Calculated properties

Calculations on Au₂YBaGe₂ (P3̄m1) with r²SCAN yield an imaginary dielectric function ε_2 (interband only) at 0.5 eV of 22, an imaginary dielectric function ε_2 (interband only) at 0.75 eV of 18, an imaginary dielectric function ε_2 (interband only) at 1 eV of 20, an imaginary dielectric function ε_2 (interband only) at 1.25 eV of 23, an imaginary dielectric function ε_2 (interband only) at 1.5 eV of 19 and an imaginary dielectric function ε_2 (interband only) at 2 eV of 19.
With r²SCAN, we obtain for Nb₂LaGe₂ (I4/mmm) an imaginary dielectric function ε_2 (interband only) at 3 eV of 20 and an imaginary dielectric function ε_2 (interband only) at 5 eV of 9.1.